Cu2CdSiTe2S2 in C2 by r2SCAN -> r2SCAN Boltzmann-transport lattice thermal conductivity κ_l along the best-conducting direction at room temperature 3.89 W/m-K
magnesium mercury zinc antimonide (Mg2HgZnSb4) in P2_1, monoclinic, temperature: 600, bands: hse06, carriers: electrons, doping: 19 by AMSET without the carriers' screening of phonons (r2SCAN's bands fitted to HSE06's, with spin-orbit coupling) -> Seebeck coefficient calculated with AMSET at 600 K and an electron concentration of 10¹⁹ cm⁻³ -330 μV/K, n-type PF_max at 600 K calculated with AMSET 29.6 μW/(cm K²), AMSET power factor at 600 K and optimal electron doping along the most favourable axis 32.4 μW/(cm K²), thermoelectric power factor (PF) anisotropy ratio, best/worst axis, with electron doping optimised for the best axis (AMSET, T = 600 K) 1.2, zT_max (n-type, 600 K, assumed κ_lat) 1.05